Computed values

wurtzite AlN (P63mc), B on Al's site next to S on N's site, charge 0, spin 1/2, about Cs symmetry, nucleus: S with 3 Al at 2.18 to 2.21 Å, part of the defect, 2.52 Å from the atom with the most spin
functional: HSE06
remark: this charge is never the stable one; the isotropic part lacks core polarization
isotropic hyperfine parameter a for ³³S: 0.74 MHz
anisotropic ³³S hyperfine parameter b (A∥ = a + 2b): 0.23 MHz

pristine molybdenum (110) substrate, C atom (bonded to H and 2 C, and to 2 Mo of the surface; one of 3 alike) of intact adsorbed MgCp2, 0.89 nm⁻² coverage
functional: RPBE ΔSCF on r2SCAN+rVV10 geometries
remark: not checked against measurements; partly dissociated, with a bond stretched by over 18%
core-level C 1s binding-energy shift (relative to C bonded to H, 2 C and Mg in gaseous MgCp2, after adding the adsorbate-free surface's work function): -1.29 eV

InGaZnO4 in a low-density amorphous state at 5.53 g/cm³, Ga atom (bonded to 4 O; 3.34 Å from the defect) at two interstitial H from a split H2 (charge 0; as one H on metal and a hydroxyl; the metals nearest to either H are Zn at 1.7 Å, Zn at 1.7 Å, Zn at 2.3 Å, Ga at 2.4 Å and Ga at 2.6 Å)
functional: r²SCAN
remark: not checked against measurements; a learned potential made the glass; with the core hole its sign may differ
initial-state chemical shift of the Ga 1s binding energy from its mean in the defect-free film: -0.69 eV
initial-state ΔBE(Ga 1s) vs. the same atom without the defect: -0.33 eV

zinc-blende indium phosphide, P_In, overall spin moment 1 μB when the defect charge is +1, 0 μB when it is 0, metastable arrangement when it is 0
functional: DD-r2SCAN
remark: such values missed their lab check
vertical emission energy for radiative electron capture at charge state +1: 0.11 eV
vertical electron photoionization energy of the defect in charge state 0: 0.53 eV
Eem for hole capture at q = 0 (vertical, if radiative): 0.95 eV
vertical hole photoionization energy of the defect in charge state +1: 1.37 eV

CH2C(O)CHC(CH2)O adsorbed on Ir(100)
functional: rev-vdW-DF2
remark: this method missed its lab check
E_form (ref. CH4(g), H2O(g), H2(g)): 3.82 eV

bare GaN(10-10), N atom (bonded to 2 C and Ti; one of 2 alike) of intact adsorbed Ti(NMe2)4, coverage 1.01 per nm²
functional: PBEsol ΔSCF on r2SCAN+rVV10 geometries
remark: its lab check passed, but had no case like this; partly dissociated, with a bond stretched by over 18%
N 1s core-level binding energy (CLBE, from the surface's pre-adsorption vacuum level, aligned to one measured peak): 403.40 eV
N 1s core-level shift with respect to the substrate line: 1.32 eV

amorphous HfO2 with 6.7 OH per nm², surface Hf atom (bonded to 6 O, and to Br of the adsorbate; 3.1 Å below the adsorbate-free surface's top heavy atom) beside intact adsorbed SiBr4, coverage 0.84 per nm²
functional: PBEsol ΔSCF on r2SCAN+rVV10 geometries
remark: its lab check passed, but had no case like this; one small patch, and a learned potential made the glass; at best metastable, as a reacted form is lower; less sure for a transition metal in a compound
Hf 4f7/2 core-level shift with respect to the substrate line: 0.45 eV

first intermediate in the aqueous cleavage of the Si-Si bond of SiH3-SiH3 (a cluster model of silicon) by HF2⁻, 2 further explicit waters, etchant at 1 mol/L, associative path; at this point: adduct
functional: B3LYP-D4/C-PCM
silicon–silicon separation along the bond to the leaving group: 2.347 angstrom
Si–F bond distance (new bond): 1.975 angstrom
angle between the newly formed bond and the leaving-group bond: 89 deg

WSi2 (I4/mmm), free-standing 3.12 nm thick (001) film, 24 atomic layers, both faces Si-terminated and cut 1.29 Å above the next W layer, 300 K, current along [010], by projection on atomic spheres
functional: r²SCAN
fraction of the ballistic conductance carried by layer 1 from the top (Si): 5.4 %
fraction of the ballistic conductance carried by layer 2 from the top (W): 16.5 %
fraction of the ballistic conductance carried by layer 3 from the top (Si): 0.5 %
fraction of the ballistic conductance carried by layer 4 from the top (Si): 1.2 %
fraction of the ballistic conductance carried by layer 5 from the top (W): 8.2 %
fraction of the ballistic conductance carried by layer 6 from the top (Si): 0.7 %

wurtzite-type Zn0.67Mg0.33O containing Ce at 4.17% of cation sites and charge-balancing cation vacancies at 4.17% of cation sites, unstressed, one Zn28Mg16Ce2O48 SQS, uniform polarity inversion across the flat-layer hexagonal state
functional: GGA-PBEsol
remark: not checked against measurements
ferroelectric switching barrier: 41.1 meV per formula unit
energy offset of the reversed-polarization state from the starting state, without dopant migration: -5.8 meV per formula unit
Ps = ΔP/2 along the c axis: 70.7 μC/cm2

anatase titanium dioxide, (F_O–Mg_Ti) defect complex, charge 0, spin 1/2, about C2v symmetry, nucleus: F with 1 Mg at 2.08 Å and 2 Ti at 2.08 Å, part of the defect, 4.25 Å from the atom with the most spin
functional: HSE06
remark: this charge is never the stable one
Voronoi atomic spin population ρ: 0.000 electrons

zinc-blende gallium arsenide, Ir_Ga, q = +2
functional: r²SCAN
q_Bader(As) averaged over 4 atoms 2.4 Å from the defect center: -0.34 e
q_Bader(Ga) averaged over 11 atoms 4.0 Å from the defect center: 0.65 e

diamond cubic Si (Fd-3m), In on Si's site next to interstitial Co, charge 0, spin 1, about C3v symmetry, nucleus: In with 4 Si at 2.47 to 2.59 Å and 1 Co at 2.57 Å, part of the defect, 2.57 Å from the atom with the most spin
functional: DD-PBE0 on HSE06 geometries
remark: the isotropic part lacks core polarization
¹¹⁵In isotropic hyperfine constant: -16.4 MHz
anisotropic ¹¹⁵In hyperfine interaction constant b (A∥ = a + 2b): -13.1 MHz

α-quartz GeO2 (P3121), vacancy of Ge, net spin 0 μB at charge -2 and 1 μB at charge -3, in a metastable form at charge -2
functional: HISS
remark: a lower electronic state was found; one charge is never the lowest (negative U); an unsure charge correction; one vibration describes it poorly; such values missed their lab check
Huang–Rhys factor for lattice relaxation after the charge-state change -3 → -2, evaluated in charge state -2: 100
ħω_eff, charge state q = -2, along the -2/-3 configuration coordinate: 54 meV
ħω_eff, charge state q = -3, along the -2/-3 configuration coordinate: 21 meV

ruthenium (P6_3/mmc), (0001) cleavage with Fe replacing Ru atoms at the fracture plane, 3.95 Fe atoms/nm² (1 per 4 primitive surface cells), charge-neutral supercell, cleaved between atomic layers 2.13 Å apart
functional: r²SCAN
rigid-body separation energy E_sep at a crack opening of 2.2 Å: 5.070 J/m^2
unrelaxed W_sep at large separation: 5.571 J/m^2

a-InGaZnO (In:Ga:Zn = 1:3:2), O atom (bonded to 2 In and 1 Zn at 2.00 to 2.04 Å), sample 6, generated by quenching, no defect introduced
functional: r²SCAN
remark: such values missed their lab check; a learned potential made the glass
nuclear quadrupole coupling constant C_Q of ¹⁷O: 5.71 MHz
quadrupolar asymmetry parameter ηQ: 0.40